Compound  Symmetry  Method  Remark  Result
Y₂GeS  No. 166  r2SCAN+SOC  -  mean atomic volume 23.6 Å3/atom
Cs₂PbBr₂ClI  No. 107  DFT-PBEsol  -  directionally averaged hole effective mass (harmonic mean) 0.294 mₑ; largest normal-mode wavenumber at the simulation cell's Brillouin-zone center 176.5 cm⁻¹
L12 TaCo3  Pm-3m  PET-MAD-S 1.6 (machine-learned potential)  -  lowest zone-center optical phonon frequency (negative if imaginary) 176.8 cm⁻¹
GaAl₂BN₄  No. 82  DFT-PBEsol  without LO-TO splitting  ω_max(Γ) 788 cm⁻¹